UTcNi2 [P4/mmm] / r²SCAN / per-atom electron population of the occupied U(6d) states 3.5 / centroid of the occupied U 6d PDOS (EF = 0) -3.27 eV / per-atom electron population of the occupied U(5f) states 2.9 / centroid of the occupied U 5f PDOS (EF = 0) -1.63 eV / per-atom electron population of the occupied Tc(4d) states 6.1 / centroid of the occupied Tc 4d PDOS (EF = 0) -2.39 eV
Sr2ZrF8 [C2/m] / r²SCAN / average net Bader charge per Sr atom 1.74 e / average net Bader charge per Zr atom 2.91 e / average net Bader charge per F atom -0.80 e
Ti5Pd4Cu [Pmmm] / r²SCAN / logarithmic volume derivative of the magnetic moment 1.53 / inverse volume compressibility 155 GPa
UI2Br4 [P-1] / r2SCAN+rVV10 / formation energy relative to the convex hull 99 meV atom⁻¹ / energy of cohesion 3.17 eV atom⁻¹ / crystal density 5.19 g/cm³ / spin-orbit-corrected formation energy per atom -1.089 eV atom⁻¹
CsNaCeCl6 [P-31c] / r2SCAN with spin–orbit coupling / energy separation of the spin-split valence bands 0.00 meV / valence-band spin-splitting strength αv 0.00 eV Å / conduction band spin-splitting energy 0.00 meV / conduction band spin splitting parameter αc 0.00 eV Å
RuCu2Zn8 [C2/m] / r²SCAN / C11 181 GPa / C12 121 GPa / C13 70.7 GPa / C22 149 GPa / C23 119 GPa / C33 196 GPa
C12H11Cl2MnN5O [Cc] / HSE06 / calculated bandgap energy 2.55 eV
YCu8In3 [R3m] / r²SCAN (remark: metallic, and in good metals electrons carry most of the heat) / electron thermal conductivity ke at 300 K (WF law) 49 W/m·K / B/G 2.23 / longitudinal wave velocity 4.63 km/s / transverse sound velocity 2.45 km/s / average sound speed v_avg 2.74 km/s / characteristic Debye temperature Θ 330 K / glass limit of κ_lat 0.87 W/m·K
HfNi9Ge2 [P4/mmm] / r²SCAN / abs(CQ) for Ge 1.06 MHz / highest pure quadrupole resonance frequency of germanium 0.177 MHz
CsCuRhBr6 [C2] / r2SCAN+rVV10 / magnetization 0.039 T
SnV3S6 [P63/mcm] / r2SCAN shifted to the HSE06 gap / calculated absorption edge offset above Eg 0.08 eV / E_onset (direct absorption, α = 10/μm) 0.73 eV / direct contribution to the absorption coefficient at 589 nm 37 per μm / ideal PCE at 0.5 μm absorber thickness (direct transitions only) 14.5 %
Fr2NaPuCl6 [Fm-3m] / r2SCAN+rVV10 / formation energy relative to the convex hull 0.0 meV atom⁻¹ / crystal density 4.84 g/cm³
La6Au2S [P21/c] / r²SCAN / unscreened plasma frequency 1.37 eV / square root of the mean-square Fermi velocity 1.57 ×10⁵ m/s / product of electrical resistivity ρ and carrier mean free path λ 45.4 ×10⁻¹⁶ Ω m² / minimum plasma energy ħω_p 1.26 eV / maximum Drude plasma frequency 1.46 eV / resistivity–mean free path product along the best axis 40.1 ×10⁻¹⁶ Ω m²
Hf3TiAl8 [R3m] / r²SCAN / Al–Al nearest-neighbor distance 2.60 Å / NN Hf–Al separation 3.03 Å / NN Ti–Al separation 3.05 Å
Sr2GaSn [Amm2] / r²SCAN / real relative permittivity (n² − k²) at 633 nm 5.5 / ε2 at 633 nm 18
AcCdSi [Imma] / r²SCAN / color coordinate L* 77 / a* -3 / CIELAB b* (+ yellow, − blue) 7 / metric chroma C*ab 8